amorphous HfO2 surface bearing 6.7 OH groups per nm², reaction [C5H7O2]* + HfCp2Me2 → Me* + [C5H7O2]Hf(C5H5)2Me* (HfCp2Me2 = bis(cyclopentadienyl)dimethylhafnium) at a full inhibitor layer of acetylacetone (enol) (bound by Hacac + OH* → C5H7O2* + H2O; 3.3 per nm²), 1.19 nm² periodic slab model
functional: r2SCAN+rVV10
remark: an unconfirmed saddle; one patch of a glass that a learned potential made
shorter active Hf-O distance in the transition state: 2.22 Å
longer of the two Hf-O distances involved in the reaction at the transition state: 4.26 Å
shorter active C-Hf distance in the transition state: 2.49 Å
longer of the two C-Hf distances involved in the reaction at the transition state: 2.60 Å

amorphous SiO2 with 4.1 OH per nm², reaction [C2H3O2]* + HfCp(NMe2)3 → NMe2* + [C2H3O2]Hf(C5H5)(NMe2)2 (HfCp(NMe2)3 = (cyclopentadienyl)tris(dimethylamido)hafnium) at a full inhibitor layer of acetic acid (bound by AcOH + OH* → C2H3O2* + H2O; 3.4 per nm²), less one molecule per cell,, 1.45 nm² cell
functional: r2SCAN+rVV10
remark: an unconfirmed saddle; one patch of a glass that a learned potential made; the slab has a lower form
reacting Hf–O bond distance at the saddle point: 3.92 Å
reacting N–Si bond distance at the saddle point: 2.61 Å
reacting Hf–N bond distance at the saddle point: 2.17 Å
reacting O–Si bond distance at the saddle point: 1.67 Å

clean Cu(111), reaction [CH3O3S]* + HfCl4 → Cl* + [CH3O3S]HfCl3* at a full inhibitor layer of methanesulfonic acid (bound by MeSO3H → CH3SO3* + ½ H2; 5.4 per nm²), 1.48 nm² periodic slab model
functional: r2SCAN+rVV10
remark: the reference layer relaxed to a lower form
reacting Hf–O bond distance at the saddle point: 3.44 Å
reacting Hf–Cl bond distance at the saddle point: 2.37 Å
reacting Cl–Cu bond distance at the saddle point: 3.35 Å

clean Ru(0001), reaction Hf(OtBu)4 → Hf(OtBu)3* + OtBu* (Hf(OtBu)4 = tetrakis(tert-butoxo)hafnium) at a full inhibitor layer of butanal (bound by butanal → C4H7O* + ½ H2; 3.8 per nm²), less one molecule per cell,, 1.57 nm² periodic slab model
functional: r2SCAN+rVV10
remark: an unconfirmed saddle; the inhibitors move aside, over an unknown barrier
reacting Hf–O bond distance at the saddle point: 2.92 Å
reacting O–Ru bond distance at the saddle point: 2.26 Å